DFT results

Sn⁻ + SiH3 channel in DEA to Sn(SiH3) in the gas phase
functional: ωB97M-V//ωB97X-D3(BJ)
remark: not checked against measurements
thermodynamic threshold energy at 0 K: 1.07 eV

stack of α-In2Se3-type In2S3 (fourfold side down), α-In2Se3-type In2S3 (fourfold side down) and α-In2Se3-type In2S3 (fourfold side up) (bottom to top) in AbBcA BaAcB AcBbA stacking, site letters run upward through the stack, cations lowercase and anions uppercase
functional: r2SCAN+rVV10
remark: not checked against measurements; rough, as the gap is nearly or fully closed
contribution of layer 2 from the bottom to the conduction band minimum: 5 %
contribution of layer 3 from the bottom to the conduction band minimum: 1 %

Cu [Fm-3m], Cu vacancy at the top of the slip by 1/6[11-2] on (111)
functional: PBEsol on r2SCAN geometries
remark: not checked against measurements
ΔE_seg (site adjacent to the fault plane, nearest position, negative = segregation favored): -0.058 eV

dried amorphous SiO2, with strained, exposed Si and 1.4 free OH per nm², surface Si atom (bonded to 3 O, and to S of the adsorbate; 1.0 Å below the adsorbate-free surface's top heavy atom) beside reacted EtSH (split into C2H5S (on Si) and H (on O)), coverage 0.69 per nm²
functional: HSE06 ΔSCF on r2SCAN+rVV10 geometries
remark: its lab check passed, but had no case like this; one small patch, and a learned potential made the glass; the surface is metastable, as it has a lower form; other products may be lower
Si 2p3/2 core ionization energy (relative to the vacuum level of the surface with no adsorbate, calibrated using one experimental peak): 108.48 eV
Si 2p3/2 BE shift from the substrate signal: -0.37 eV

gas-phase dissociative electron attachment e⁻ + (CH2SiCl2)2 → C2H3Cl4Si2⁻ (SMILES Cl[Si]1(Cl)[CH][Si](Cl)(Cl)C1) + H, parent molecule: 1,1,3,3-tetrachloro-1,3-disilacyclobutane
functional: ωB97M-V//ωB97X-D3(BJ)
remark: not checked against measurements
thermodynamic threshold energy at 0 K: 0.97 eV

Si on W's site in free-standing monolayer 2H-WS2
functional: r2SCAN+rVV10
remark: such values missed their lab check
(-/2-) double acceptor level above the valence band: 1.96 eV
(-/2-) double acceptor level below the conduction band: 0.01 eV
defect level ε(-1/-2) with respect to the vacuum level: -3.99 eV

bare TiN(100), MoOCl4 adsorbed on a full inhibitor layer of ethanol (bound by EtOH → C2H5O* + ½ H2; 6.7 per nm²), less one molecule per cell,, 1.78 nm² cell
functional: transition-state theory on rev-vdW-DF2//r2SCAN+rVV10
remark: not checked against measurements; with estimated vibrations
Arrhenius activation energy for molecular desorption (400 °C): 1.96 eV
log10 of the first-order rate constant for molecular desorption in s⁻¹ at 250 °C: 0.0
log10 of the first-order rate constant for molecular desorption in s⁻¹ at 400 °C: 4.2
log10 of the first-order rate constant for molecular desorption in s⁻¹ at 550 °C: 6.9

monoclinic HfO2 [P21/c], Ir on Hf's site, net spin 1 μB at charge -4 and 0 μB at charge -5, in a metastable form at charge -4
functional: r2SCAN
remark: it has rearranged away from the named sites; one charge is never the lowest (negative U); the host also self-traps holes; such values missed their lab check
FWHM at 0 K of the luminescence from hole capture by a centre of charge -5: 0.43 eV

RuSi [Pm-3m], neutral Ru vacancy, Δμ_Ru = 0 relative to the pure element
functional: r2SCAN
remark: not checked against measurements
ΔE_f: 2.0 eV

RhSn2 [I4/mcm]
functional: r2SCAN + Boltzmann transport with electron-phonon scattering
remark: this method missed its lab check
phonon-limited electrical resistivity along a at 295 K: 15.4 μΩ cm
phonon-limited electrical resistivity along c at 295 K: 30.2 μΩ cm
resistivity due to phonon scattering at T = 295 K (1/σ_avg, with σ averaged over directions): 18.4 μΩ cm
carrier mean free path of the electrons at 295 K, as the ρλ product over the electron-phonon resistivity: 7.99 nm

MoOCl4/Mo(321)
functional: detailed balance with unit sticking on r2SCAN+rVV10//rev-vdW-DF2
remark: the same calculation in rev-vdW-DF2 missed its lab check on binding energies
log10 k_des (s⁻¹) at 200 °C: -62.4
log10 k_des (s⁻¹) at 300 °C: -48.5
log10 k_des (s⁻¹) at 400 °C: -38.7

single Cu adatom on 1 ML pseudomorphic Ir/Rh(111)
functional: transition-state theory on RPBE with PBEsol's prefactor
remark: not checked against measurements; the added element's arrangement is assumed
single-path hopping rate in the most favourable direction at 25 °C: 1.3e+10 s⁻¹
single-path hopping rate in the most favourable direction at 100 °C: 3.6e+10 s⁻¹

oxygen interstitial in melt-quenched amorphous InGaZnO4 (270 K/ps), at a site where it rests at charge 0 as a peroxide ion, with O bonded to Zn at 1.91 Å, Ga at 2.05 Å, and O bonded to Ga at 1.98 Å, Zn at 1.99 Å
functional: HSE06
remark: a learned potential made the glass; not checked against measurements, and a related check on crystals missed; a single hole may be bound too weakly; one site in one model
effective U of the defect: 0.00 eV

clean α-Al2O3(0001) surface, surface O atom (bonded to 3 Al, and to Al of the adsorbate; 0.1 Å below the adsorbate-free surface's top heavy atom; one of 3 alike) beside intact adsorbed AlCl3, θ = 0.73 nm⁻²
functional: r2SCAN+rVV10
shortest O–Al bond length: 1.81 Å
longest O–Al bond: 2.05 Å
interatomic distance of the O-Al bond (substrate to adsorbate): 1.88 Å

sinoite (Si2N2O), Zn atom occupying a Si lattice site, charge 0, spin 1, about C1 symmetry, nucleus: Zn with 1 O at 1.82 Å and 3 N at 1.92 to 1.99 Å, part of the defect, 1.95 Å from the atom with the most spin
functional: PBEsol on HSE06 geometries
remark: the isotropic part lacks core polarization
isotropic hyperfine coupling constant of ⁶⁷Zn: -16.1 MHz
axial component (A∥ − A_iso)/2 of the ⁶⁷Zn hyperfine tensor: 2.89 MHz

clean (010) face of orthorhombic NiSi (Pnma, shortest axis b), C atom (bonded to 3 H and C; 3.6 Å above the adsorbate-free surface's top heavy atom) of intact adsorbed AlEt3, θ = 0.89 nm⁻²
functional: r2SCAN ΔSCF on r2SCAN+rVV10 geometries
remark: its lab check passed, but had no case like this; the thin slab distorts; the surface is metastable, as it has a lower form; at best metastable, as a reacted form is lower
binding energy E_b of the carbon 1s level with respect to the Fermi energy after calibration to one experimental line: 284.17 eV